DFT results

crystal	case	theory	La–O(ligand carboxyl) bond distance (mean) [Å]	mean lanthanum–oxygen distance for coordinated OH⁻ [Å]	d_avg(La–OH₂) [Å]	number of hydrogen bonds donated to outer-sphere water molecules	total number of HBs accepted from the outer solvating waters
aqueous-phase [La(C2O4)(OH)(H2O)5]	dodecahedral, singlet, ligand bound by 2 carboxyl O; ligand, in any protonation state: oxalate	B3LYP-D4/C-PCM with 12 explicit outer waters	2.595	2.488	2.652	9	8